Calculated properties

When ordered CaMg₀.₅Zn₂.₅ (Cmcm) is calculated with r²SCAN, the mean Bader charge (Ca) is 1.34 e, the mean Bader charge (Mg) is 0.71 e and the mean Bader charge (Zn) is -0.68 e.
When BaScOsO₆ (P312) is calculated with r²SCAN, the colour CIELAB (L*) is 57, the colour CIELAB (a*) is -3, the colour CIELAB (b*) is -8 and the colour CIELAB (C*) is 8.
We ran r²SCAN on La₂Ni₄AlSi₃ (P4̄m2) and found that its nearest neighbours (Ni–Si) is 2.36 Å, its nearest neighbours (Ni–Al) is 2.42 Å and its nearest neighbours (La–Ni) is 3.12 Å.
We ran r²SCAN on Ni2Cu5Zn2 (Cm) and found that its colour CIELAB (L*) is 84, its colour CIELAB (a*) is 0.00, its colour CIELAB (b*) is 4 and its colour CIELAB (C*) is 4.
When Nb₆MnAl (Pm3̄) is calculated with r²SCAN, the magnetisation is 0.035 T and the spin polarisation at Fermi level is -15 %.
When Ca3Au4In4 (Immm) is calculated with r²SCAN, the colour CIELAB (L*) is 78, the colour CIELAB (a*) is 2, the colour CIELAB (b*) is 0.00 and the colour CIELAB (C*) is 2.
When KNa₂TiCl₆ (P1) is calculated with r²SCAN+U+rVV10 shifted to the HSE06 gap, the calculated onset above band gap is 0.12 eV, the onset of direct absorption at 10 per μm is 4.85 eV, the direct absorption at 589 nm is 0.00 per μm and the efficiency of an ideal solar cell 0.5 μm thick by direct absorption is 1.5 %.
We ran r²SCAN on Cu₃SeS (Ama2) and found that its wavelength (dip in reflectance) is 660 nm and its reflectance (dip in reflectance) is 8 %.
We ran r²SCAN+SOC on CsCeF5 (Immm) and found that its r2SCAN gap with the coupling is 3.16 eV.
We ran r²SCAN+rVV10 on K2BaPaTe4 (P2/m) and found that its mean Bader basin volume (K) is 23.3 Å³, its mean Bader basin volume (Ba) is 28.7 Å³, its mean Bader basin volume (Pa) is 24.3 Å³ and its mean Bader basin volume (Te) is 54.3 Å³.
When K2GeSe3 (P-1) is calculated with r²SCAN+rVV10, the elastic constant (C24) is 7.5 GPa, the elastic constant (C25) is 0.1 GPa, the elastic constant (C26) is 0.7 GPa, the elastic constant (C34) is -0.9 GPa, the elastic constant (C35) is 1.3 GPa and the elastic constant (C36) is 0.3 GPa.
We ran r²SCAN on RhPdAuBi (F4̄3m) and found that its calculated band gap is 0.00 eV.
We ran r²SCAN on TiCo₄Zn (F4̄3m) and found that its colour CIELAB (L*) is 82, its colour CIELAB (a*) is 2, its colour CIELAB (b*) is 2 and its colour CIELAB (C*) is 3.
We ran r²SCAN on Ag₆In₂Al (C2/c) and found that its mean Bader basin volume (Ag) is 19.3 Å³, its mean Bader basin volume (In) is 19.4 Å³ and its mean Bader basin volume (Al) is 11.4 Å³.
When La2YSe3 (P-3m1) is calculated with r²SCAN+rVV10, the electrons per atom (filled shells, La 5d) is 2.2, the electrons per atom (filled shells, La 4f) is 0.2, the band centre from the Fermi level (filled shells, La 4f) is -2.19 eV, the electrons per atom (filled shells, Y 4d) is 2.1, the electrons per atom (filled shells, Se 4p) is 4.5 and the band centre from the Fermi level (filled shells, Se 4p) is -4.71 eV.
When LaAu₂Ge (P6₃/mmc) is calculated with r²SCAN, the permittivity at 633 nm (ε1) is -0.70 and the permittivity at 633 nm (ε2) is 13.